Calculated properties

r²SCAN+rVV10 gives the reaction Si-O + CH3OH → Si-OCH3 + H-O of one molecule with one Si-O bond in organosilicate glass (SiCOH) with one methyl group to three Si (modelled as Si30C10O55H30) (at one 1.63 Å bond picked for a low product, with the attacked Si bonded to 3 O and 1 C, and the leaving O to 2 Si at an angle of 151° to the bond, in the product) (remark: the glass is a bond-switching model) a net Bader charge of the silicon atom under attack of 3.15 e, an AIM charge on the departing oxygen atom of -1.49 e, a Bader charge of the oxygen from the molecule of -1.39 e and a Bader charge of the transferred hydrogen of 0.67 e.
r²SCAN+rVV10 gives the reaction Si-N + H2 → Si-H + H-N of one molecule with one Si-N bond in non-crystalline Si4O5N2 (encounter complex before reaction, one 1.73 Å bond chosen as representative, attacked Si (2 O, 2 N), leaving N (3 Si, at 131° and 131° to the bond)) (remark: a learned potential made the glass) a net Bader charge of the silicon atom under attack of 3.19 e, an AIM charge on the departing nitrogen atom of -2.29 e, a Bader charge of the molecule's attacking hydrogen of -0.02 e and a Bader charge of the transferred hydrogen of 0.02 e.
r²SCAN+rVV10 predicts that the reaction Si-Si + HCl → Si-Cl + H-Si of one molecule with one Si-Si bond in amorphous Si:H at 10 at.% H concentration (cell composition H12Si108) (at one 2.33 Å bond picked for a low transition state, with the attacked Si bonded to 4 Si, and the leaving Si to 4 Si at angles of 89°, 111° and 134° to the bond, at the transition state) (remark: a learned potential made the glass; other bonds change too) has a net Bader charge of the silicon atom under attack of 0.28 e, an AIM charge on the departing silicon atom of 0.28 e, a Bader charge of the chlorine from the molecule of -0.64 e and a Bader charge of the transferred hydrogen of -0.60 e.
r²SCAN+rVV10 gives the reaction Si-O + HBr → Si-Br + H-O of one molecule with one Si-O bond in amorphous SiOCN with 11% H (modelled as Si40O40N18C10H14) (at one 1.67 Å bond picked for a low product, with the attacked Si bonded to 3 O and 1 C, and the leaving O to 2 Si at an angle of 153° to the bond, with the molecule beside it, before it reacts) (remark: the glass is a bond-switching model) a net Bader charge of the silicon atom under attack of 3.13 e, an AIM charge on the departing oxygen atom of -1.64 e, a Bader charge of the bromine from the molecule of -0.19 e and a Bader charge of the transferred hydrogen of 0.20 e.
r²SCAN+rVV10 predicts that the reaction Si-Si + NH3 → Si-NH2 + H-Si of one molecule with one Si-Si bond in amorphous SiOₓ with x = 1.75 (modelled as Si40O70) (at one 2.3 Å bond picked for a low product, with the attacked Si bonded to 3 O and 1 Si, and the leaving Si to 3 O and 1 Si at angles of 110°, 110° and 111° to the bond, with the molecule beside it, before it reacts) (remark: the glass is a bond-switching model) has a net Bader charge of the silicon atom under attack of 2.85 e, an AIM charge on the departing silicon atom of 2.07 e, a Bader charge of the nitrogen from the molecule of -1.37 e and a Bader charge of the transferred hydrogen of 0.45 e.
r²SCAN+rVV10 predicts that the reaction Si-O + HBr → Si-Br + H-O of one molecule with one Si-O bond in BPSG dielectric containing three boron and two phosphorus atoms per 14 silicon atoms (represented by Si28B6P4O75) (at one 1.62 Å bond picked for a low transition state, with the attacked Si bonded to 4 O, and the leaving O to 1 B and 1 Si at an angle of 123° to the bond, at the transition state) (remark: the glass is a bond-switching model; a higher saddle may lie on the way) has a net Bader charge of the silicon atom under attack of 3.12 e, an AIM charge on the departing oxygen atom of -1.47 e, a Bader charge of the bromine from the molecule of -0.66 e and a Bader charge of the transferred hydrogen of 0.66 e.
r²SCAN+rVV10 gives the reaction Si-O + H2S → Si-SH + H-O of one molecule with one Si-O bond in amorphous silicon oxycarbide with 9% C and no H (modelled as Si42C10O64) (at one 1.68 Å bond picked for a low transition state, with the attacked Si bonded to 3 O and 1 C, and the leaving O to 2 Si at an angle of 125° to the bond, before the molecule comes) (remark: the glass is a bond-switching model) a net Bader charge of the silicon atom under attack of 3.14 e and an AIM charge on the departing oxygen atom of -1.61 e.
r²SCAN+rVV10 predicts that the reaction Si-N + CH3OH → Si-OCH3 + H-N of one molecule with one Si-N bond in non-crystalline Si2N2O (at one 1.73 Å bond picked for a low transition state, with the attacked Si bonded to 1 O and 3 N, and the leaving N to 3 Si at angles of 93° and 156° to the bond, at the transition state) (remark: a learned potential made the glass; the attacked bond doesn't fully break; a higher saddle may lie on the way) has a net Bader charge of the silicon atom under attack of 3.13 e, an AIM charge on the departing nitrogen atom of -2.17 e, a Bader charge of the oxygen from the molecule of -1.35 e and a Bader charge of the transferred hydrogen of 0.55 e.
r²SCAN+rVV10 gives the reaction Si-O + NH3 → Si-NH2 + H-O of one molecule with one Si-O bond in non-crystalline Hf2Si2O5N2 (at one 1.61 Å bond picked for a low product, with the attacked Si bonded to 3 O and 1 N, and the leaving O to 1 Si and 1 Hf at an angle of 97° to the bond, before the molecule comes) (remark: a learned potential made the glass) a net Bader charge of the silicon atom under attack of 3.19 e and an AIM charge on the departing oxygen atom of -1.50 e.
r²SCAN+rVV10 predicts that the reaction Si-O + NH3 → Si-NH2 + H-O of one molecule with one Si-O bond in a-SiO2 after densification (product structure from scission of a representative 1.62 Å bond in a 125° Si–O–Si bridge, target Si originally bound to 4 O, departing O to 2 Si) (remark: the glass is a bond-switching model; other bonds change too) has a net Bader charge of the silicon atom under attack of 3.23 e, an AIM charge on the departing oxygen atom of -1.41 e, a Bader charge of the nitrogen from the molecule of -1.69 e and a Bader charge of the transferred hydrogen of 0.62 e.
r²SCAN+rVV10 predicts that the reaction Si-O + H2S → Si-SH + H-O of one molecule with one Si-O bond in amorphous La2Si2O7 (at one 1.58 Å bond picked for a low product, with the attacked Si bonded to 4 O, and the leaving O to 1 Si and 2 La at angles of 103° and 147° to the bond, in the product) (remark: a learned potential made the glass; other bonds change too; the molecule falls apart with no barrier; the attacked bond doesn't fully break) has a net Bader charge of the silicon atom under attack of 3.18 e, an AIM charge on the departing oxygen atom of -1.52 e, a Bader charge of the sulfur from the molecule of -0.66 e and a Bader charge of the transferred hydrogen of 0.66 e.
r²SCAN+rVV10 gives the reaction Si-O + CH3OH → Si-OCH3 + H-O of one molecule with one Si-O bond in SiO2 (amorphous, Si:OH = 6:1, model formula Si36O75H6) (at the saddle point for breaking a typical 1.62 Å bond between the Si under attack (4 O neighbors) and the leaving O (2 Si neighbors, bond angle 128°)) (remark: the glass is a bond-switching model; the highest of 2 saddles; a higher saddle may lie on the way) a net Bader charge of the silicon atom under attack of 3.26 e, an AIM charge on the departing oxygen atom of -1.47 e, a Bader charge of the oxygen from the molecule of -1.39 e and a Bader charge of the transferred hydrogen of 0.64 e.
r²SCAN+rVV10 predicts that the reaction Si-Si + NH3 → Si-NH2 + H-Si of one molecule with one Si-Si bond in silicon-rich amorphous SiN:H network in which H makes up 13% of the atoms (Si52N56H16 cell) (at one 2.36 Å bond picked as typical, with the attacked Si bonded to 1 H, 2 N and 1 Si, and the leaving Si to 3 N and 1 Si at angles of 104°, 107° and 116° to the bond, with the molecule beside it, before it reacts) (remark: the glass is a bond-switching model) has a net Bader charge of the silicon atom under attack of 2.52 e, an AIM charge on the departing silicon atom of 2.08 e, a Bader charge of the nitrogen from the molecule of -1.38 e and a Bader charge of the transferred hydrogen of 0.41 e.
r²SCAN+rVV10 gives the reaction Si-O + HBr → Si-Br + H-O of one molecule with one Si-O bond in fluorosilicate glass (SiOF) with 7% F (modelled as Si36F8O68) (at one 1.62 Å bond picked for a low transition state, with the attacked Si bonded to 1 F and 3 O, and the leaving O to 2 Si at an angle of 133° to the bond, at the transition state) (remark: the glass is a bond-switching model) a net Bader charge of the silicon atom under attack of 3.18 e, an AIM charge on the departing oxygen atom of -1.54 e, a Bader charge of the bromine from the molecule of -0.63 e and a Bader charge of the transferred hydrogen of 0.65 e.
r²SCAN+rVV10 gives the reaction Si-C + H2S → Si-SH + H-C of one molecule with one Si-C bond in Si40C44H60 model of a-SiC:H at 42 at% H (typical site, 1.88 Å Si–C bond between the attacked Si (bonded to 4 C) and the leaving C (bonded to 2 H and 2 Si, at 107°, 108° and 111° to the bond), encounter complex before reaction) (remark: the glass is a bond-switching model) a net Bader charge of the silicon atom under attack of 2.72 e, an AIM charge on the departing carbon atom of -1.43 e, a Bader charge of the sulfur from the molecule of 0.06 e and a Bader charge of the transferred hydrogen of -0.06 e.
r²SCAN+rVV10 gives the reaction Si-O + H2 → Si-H + H-O of one molecule with one Si-O bond in amorphous Si44O66 (SiOₓ, x = 1.5) (in the reactant complex for cleavage of one typical Si–O bond (length 1.6 Å, Si–O–Si angle 156°, Si center bound to 4 O, departing O to 2 Si)) (remark: the glass is a bond-switching model) a net Bader charge of the silicon atom under attack of 3.27 e, an AIM charge on the departing oxygen atom of -1.63 e, a Bader charge of the molecule's attacking hydrogen of 0.01 e and a Bader charge of the transferred hydrogen of 0.00 e.
r²SCAN+rVV10 predicts that the reaction Si-O + H2 → Si-H + H-O of one molecule with one Si-O bond in borosilicate glass with an atomic ratio B:Si = 4:15 (modeled as Si30B8O72) (in the reactant complex for cleavage of one typical Si–O bond (length 1.63 Å, Si–O–Si angle 126°, Si center bound to 4 O, departing O to 2 Si)) (remark: the glass is a bond-switching model) has a net Bader charge of the silicon atom under attack of 3.26 e, an AIM charge on the departing oxygen atom of -1.63 e, a Bader charge of the molecule's attacking hydrogen of 0.00 e and a Bader charge of the transferred hydrogen of 0.00 e.